Simulation summary

[DFT (PBEsol)] trigonal ordered In0.25Al0.75As0.25Sb0.75 (space group P3m1, No. 156): ΔEf = -0.1 eV atom⁻¹
[rVV10] rhombohedral MgSiS3 (space group R-3, No. 148): hole eff. mass (directional harmonic avg.) = 0.730 m0, G_Hill = 40.49 GPa, E_Hill = 103.6 GPa, elastic stiffness constant C11 = 150.7 GPa, elastic stiffness constant C12 = 60.80 GPa
[DFT (PBEsol)] cubic ZnNiSc2 (space group Fm-3m, No. 225): near-Fermi-level density of states (DOS, window half-width ≈ 0.2 eV) = 0.658 states/eV per atom, ⟨vF⟩ = 4.137 10⁵ m/s, G_Hill = 42.09 GPa, E_Hill = 110.8 GPa, elastic stiffness constant C11 = 147.5 GPa, elastic stiffness constant C12 = 76.85 GPa
[DFT (PBEsol)] orthorhombic ordered Ta1.5Nb1.5Pt (space group Pmm2, No. 25) (remark: doubtful): λe-ph = 1.713, average distance an electron travels between collisions at 300 K = 0.757 nm
[vdW-DF-cx] orthorhombic MoMgO4 (space group Cmcm, No. 63): ΔEf = -2.4 eV atom⁻¹; vs experiment: MoMgO4 (C2/m): formation enthalpy = -1401.2 kJ/mol (298 K)
[MACE-MPA-0 (machine-learned potential)] orthorhombic ZnRh2Co (space group Cmmm, No. 65), lattice fixed to that of IrRh2Zn (remark: without LO-TO splitting): ω_max(Γ) = 208 1/cm
[HSE03] trigonal ScYCs2S4 (space group P-3m1, No. 164): computed direct gap Eg,dir = 3.396 eV
[DFT-LDA] Zr2Ge (space group P4/nmm): cell volume per atom = 19 Å^3/atom